First-principles data

Crystal; Symmetry; Case; Method; Remark; Result
Al8Cu4Np; I4/mmm; +1.5% biaxial strain in the (001) plane; r²SCAN; -; net magnetic moment μ 0.34 Bohr magnetons per atom
B2 rhodium aluminide; -; +0.75% biaxial strain in the (001) plane; r²SCAN; -; "electronic DOS in a window of about ±0.2 eV centered on the Fermi energy 0.283 states/eV per atom; average electron speed at the Fermi level 5.557 10⁵ m/s; strain energy Es 1.631 meV/atom; average of the two in-plane principal stresses (tension taken as positive) 2.834 GPa"
InAu6Sr2; Fm-3m; at 0.5 GPa; BLYP; doubtful; electronic DOS in a window of about ±0.2 eV centered on the Fermi energy 0.242 states/eV per atom
AlIn2As3; I4/mmm; -; r²SCAN; -; electronic DOS in a window of about ±0.2 eV centered on the Fermi energy 0.467 states/eV per atom
VNi2AgS4; P-42m; +2% biaxial strain in the (001) plane, other dimensions held; v2-sregTM; -; net magnetic moment μ 0.24 Bohr magnetons per atom
Zn5MgO6; C222; -0.8% biaxial strain in the (010) plane; HSE06+D3(BJ); -; calculated minimum direct band gap 2.793 eV
HgAgCa2As2; P-6m2; -; r²SCAN; -; volume 23.4 Å^3/atom
IrPt2PdSi4; Pm; -1% biaxial strain in the (010) plane; LDA; -; volume 14.3 Å^3/atom